Calculated properties

4H-SiC (space group P63mc), Sb on C's site, 4H polytype, hexagonal (h) C site, charge +1 by DFT-PBEsol (remark: from a small supercell, whose images affect the defect strongly) => on-site IFC of Sb (softest axis) 26.1 eV/Å², middle eigenvalue of the on-site force-constant matrix of Sb 26.6 eV/Å², on-site IFC of Sb (stiffest axis) 26.6 eV/Å²